Compound  Space group  Case  Functional  Remark  Result
SiO$_{2}$(101) (α-cristobalite, 4.9 single silanols/nm²)  -  reaction O-SiHCl2* + H → O-SiHCl* + HCl (ligand's removal by a hydrogen atom; following O-H* + SiHCl3 → O-SiHCl2* + HCl; the grafted Si is bonded to one O of the surface), A$_{cell}$ = 1.63 nm²  transition-state theory on HSE06-D3(BJ)//r2SCAN+rVV10 with a ωB97M-V cluster correction  not checked against measurements  log10 of the number of barrier crossings per second per free site from the gas at 1 Torr and 100 °C -7.7; log10 of the number of barrier crossings per second per free site from the gas at 1 Torr and 200 °C -4.9; log10 of the number of barrier crossings per second per free site from the gas at 1 Torr and 300 °C -3.0; log10 of the number of barrier crossings per second per free site from the gas at 1 Torr and 400 °C -1.8
SiCl–NiSi(010) adsorption system (nickel/silicon surface termination, Miller indices in the b < a < c setting)  -  -  rev-vdW-DF2  -  closest Si(ads)–Ni(surf) contact 2.28 angstrom; d$_{min}$(Si_ads-Si_surf) 2.40 angstrom; Si-Cl bond length of the adsorbed species 2.08 angstrom
reaction Ir(cod)(Cp)* → Ir(cyclo[CCHCHCHCH])(cod)* + H* on Ir(211)  -  cod: 1,5-cyclooctadiene  rev-vdW-DF2  this method missed its lab check  transition-state energy relative to the adsorbed reactant 0.69 eV; apparent activation barrier, referenced to the gas-phase reactant -1.49 eV
Cl_O defect in a-Ga-Zn-O (Ga/Zn = 2/1)  -  on a threefold O site with Ga neighbors at 1.86, 1.92 and 2.02 Å in the pristine host, Fermi energy at the conduction band edge, with respect to ½Cl$_{2}$ and ½O$_{2}$  DD-PBE0  a learned potential made the glass; not checked against measurements; one site in one model  charged-state formation energy (q = +1) 2.94 eV; charged-state formation energy (q = -1) 1.96 eV
the reaction Mo(CO)2* → Mo(CO)* + CO* on Mo(110) precovered with 10.7 N per nm²  -  1.12 nm² cell  harmonic transition-state theory on r2SCAN+rVV10//rev-vdW-DF2  the same calculation in rev-vdW-DF2 missed its lab check on clean surfaces' barriers; the surface itself rearranges; the layer has a lower arrangement that the search missed; the barrier may be too high, as the path starts above the reactants' lowest state; the layer rearranges into a higher form than its reference, and a lower one may exist  log10 k$_{fwd}$ (s⁻¹) at 200 °C -6.9; log10 k$_{fwd}$ (s⁻¹) at 300 °C -3.5; log10 k$_{fwd}$ (s⁻¹) at 400 °C -1.1; 300 °C reverse rate constant per site at unit coverages, log10(k/s⁻¹) -6.6
glassy InGaZnO$_{4}$  -  O atom (bonded to 2 In, 1 Ga and 1 Zn at 1.86 to 2.33 Å), undefected host, quenched structure no. 2  r²SCAN  such values missed their lab check; a learned potential made the glass  nuclear quadrupole coupling constant C_Q of ¹⁷O 1.75 MHz; η (EFG) 0.49
Zn/Hf co-substituted wurtzite GaN with cation-site fractions of 8.33% Zn and 8.33% Hf  -  (0001) film, -2% biaxial strain, one Ga$_{40}$Zn$_{4}$Hf$_{4}$N$_{48}$ SQS  r2SCAN+rVV10  -  theoretical density 6.770 g/cm^3; effective polar phonon frequency for E ⊥ c 562 cm-1; effective IR-active phonon frequency for E ∥ c 511 cm-1
monoclinic HfZrO$_{4}$  Pc, #7  defect pair of a Si substitutional on Hf and a vacant Zr site, polar orthorhombic phase, Hf and Zr in alternate (001) planes, charge -4, C1 symmetry, local vibrational mode: the 3rd highest of 4, mostly of atoms other than the defect's Si  r²SCAN  its lab check passed, but had no case like this  harmonic frequency 831 cm-1; harmonic LVM frequency ω with ³⁰Si instead of ²⁸Si as the defect Si atom 830 cm-1
the gas-phase reaction ZnMe(NSi2H6) → ZnMe + NSi2H6  -  NSi2H6: disilylamido  ωB97M(2)//PBE0-D3(BJ)  not checked against measurements  reaction enthalpy for bond cleavage at 298 K 409.4 kJ mol⁻¹
gas-phase reaction Al(C2H5)2(EtCp) → AlH(C2H5)(EtCp) + C2H4  -  -  CCSD(T)//PBE0-D3(BJ)  the same calculation in ωB97M-V missed its lab check on main-group barriers  enthalpy of activation at 298 K for a single step 164.6 kJ mol⁻¹
anation of [PbCl(H$_{2}$O)$_{3}$]⁺ by Cl⁻ to form [PbCl$_{2}$(H$_{2}$O)] + 2 H$_{2}$O in aqueous medium  -  -  DLPNO-CCSD(T)/CBS//B3LYP-D4 plus ωB97M-V/SMD solvation with no outer waters  the same calculation in ωB97M-V/SMD missed its lab check; the method's mean absolute error on like measurements is 9.5 log units  log10 K$_{assoc}$ at T = 25 °C 10.5
cyclo[CH(SiCl$_{3}$)CHCHCHCH](ads) → Cp(ads) + SiCl$_{3}$(ads) on the Si-terminated (111) surface of C54-TiSi$_{2}$  -  -  rev-vdW-DF2  a lower path, on which other bonds change too, may exist  r(Si···C) of the scissile bond in the transition structure 2.25 angstrom; absolute value of the transition-state imaginary frequency, frozen slab 85 cm-1; q$_{Bader}$(ads) at the TS -1.14 e; ZPE difference between transition state and initial state -0.07 eV
the gas-phase reaction Al(CH3CH(CH2)CH3)2(N(CH3)2) → Al(CH3CH(CH2)CH3)(N(CH3)2) + CH3CH(CH2)CH3  -  -  ωB97M-V//PBE0-D3(BJ)  not checked against measurements  molar enthalpy of reaction at 298 K 345.5 kJ mol⁻¹
bare Cu(111)  -  reaction Hf(MeCp)2Me(OMe) → Hf(MeCp)2(OMe)* + Me* (Hf(MeCp)2Me(OMe) = methoxo(methyl)bis(methylcyclopentadienyl)hafnium) at a full inhibitor layer of pyridine (bound by pyridine → C5H4N* + ½ H2; 4.7 per nm²), less one molecule per cell,, 1.48 nm² cell  optB88-vdW//r2SCAN+rVV10  not checked against measurements; a product has no bond to the surface, and might desorb  energy change of reaction from isolated reactants to adsorbed products 0.33 eV
La-substituted Al$_{0.83}$Sc$_{0.17}$N in the layered hexagonal phase, kept flat, with La at 2.08% cation-site occupancy  -  0 GPa, Al$_{39}$Sc$_{8}$LaN$_{48}$ quasirandom supercell, single configuration  r²SCAN  not checked against measurements  unit-cell parameter a 3.385 angstrom; c-axis lattice parameter 4.264 angstrom
scandium–hafnium neutral-atom pair in isolation  -  lowest-energy electronic solution found, head-on encounter, energy as E$_{CM}$  scalar-relativistic r2SCAN  not checked against measurements; lacks spin-orbit coupling, which matters here  distance of closest approach at 1 eV 1.843 angstrom; distance of closest approach at 3 eV 1.737 angstrom; distance of closest approach at 10 eV 1.549 angstrom; distance of closest approach at 30 eV 1.330 angstrom; distance of closest approach at 100 eV 1.063 angstrom
TiN(100) (clean surface)  -  reaction [C5H7O2]* + Ru(C6H6)(chd) → [C5H7O2]Ru(C6H6)* + chd (Ru(C6H6)(chd) = (benzene)(1,3-cyclohexadiene)ruthenium) at a full inhibitor layer of acetylacetone (enol) (bound by Hacac → C5H7O2* + ½ H2; 3.4 per nm²), less one molecule per cell,, in-plane cell area 1.78 nm²  optB88-vdW//r2SCAN+rVV10  not checked against measurements; a higher saddle may lie on the way; from a constrained structure, not a true saddle; its electronic state is in doubt  barrier height measured from the adsorbed state 3.00 eV
Si(100)-(2×1), with one Cl on each dimer atom  -  recoil ejection of SiCl from the surface, kick along the outward normal to the group SiCl as a whole, which has 3 Si-Si bonds to the surface and whose Si lies 1.94 Å below the highest atom, 1.18 nm² cell at 0 K  r2SCAN+rVV10 on r2SCAN geometries  the same calculation in r2SCAN missed its lab check on differences between elements' cohesive energies  energy required to fully detach neutral SiCl without re-optimisation of either fragment 6.50 eV
gas-phase dissociative attachment (e + SiF$_{2}$(NH$_{2}$) → NH$_{2}$ + SiF$_{2}$⁻)  -  -  B2GP-PLYP-D3(BJ)//ωB97X-D3(BJ)  not checked against measurements  thermochemical onset at 0 K 2.31 eV
Cu$_{2}$O(100) slab with 5.6 bridge-bonded OH per nm² (native Cu oxide model)  -  reaction [C5H7O2]* + HfCl4 → Cl* + [C5H7O2]HfCl3* at a full inhibitor layer of acetylacetone (enol) (bound by Hacac + OH* → C5H7O2* + H2O; 2.8 per nm²), in-plane cell area 1.43 nm²  r2SCAN+rVV10  not checked against measurements; from a constrained structure, not a true saddle  transition-state energy relative to the separated reactants -0.07 eV; barrier height measured from the adsorbed state 0.26 eV
aluminum vacancy at the aluminum-terminated (112) face of Al$_{3}$Hf in the D022 structure  -  lowest-energy surface reconstruction found within the (1×1) cell  RPBE  the same calculation in r2SCAN missed its lab check on pure metals' adatoms; its lowest form is Hf vacancy plus Hf on Al's site  diffusion barrier E$_{m}$ along [11$\bar{1}$] 1.75 eV; activation energy Q for [11$\bar{1}$] diffusion, formation plus migration, at exact stoichiometry and 300 °C 2.61 eV; diffusion barrier along [11$\bar{1}$] measured from the lowest-energy metastable state on the pathway 1.36 eV; migration energy E$_{m}$ for motion across [11$\bar{1}$] 0.82 eV; activation energy Q for diffusion transverse to [11$\bar{1}$], formation plus migration, at exact stoichiometry and 300 °C 1.69 eV; migration energy perpendicular to [11$\bar{1}$] referenced to the lowest metastable state on the path 0.44 eV
a-InGaZnO (In:Ga:Zn = 1:1:2)  -  Zn atom (bonded to 3 O; to 4 O without the defect; 3.16 Å from the defect) at interstitial H (charge +1; as a hydroxyl; nearest metals Zn at 2.3 Å, In at 2.5 Å, Zn at 2.6 Å, In at 2.7 Å and Zn at 3.2 Å)  r²SCAN  such values missed their lab check; a learned potential made the glass  electric quadrupole interaction constant C_Q(⁶⁷Zn) 55.0 MHz; η (EFG) 0.50
the aqueous cleavage of the Si-F bond of SiH2(SiH3)-F (a cluster model of silicon after a halogen's etch) by water  -  3 further explicit waters, in pure water, associative path  B3LYP-D4/C-PCM  this method missed its lab check  Gibbs free energy increase at 25 °C between the two points that define the ωB97M-V barrier 67.8 kJ mol⁻¹
calcium-doped HfO$_{2}$ in the polar Pca2_1 phase, Ca on 3.12% of cation sites with compensating V_O on 1.56% of O sites  -  ε$_{biax}$ = 0%, (111) film, one Hf$_{31}$CaO$_{63}$ SQS, monodomain, axes: 1 long, 3 along P (P = 0 in fluorite)  r2SCAN+rVV10  not checked against measurements  effective d$_{33}$ of a film clamped by its substrate, along the film normal -1.88 pm/V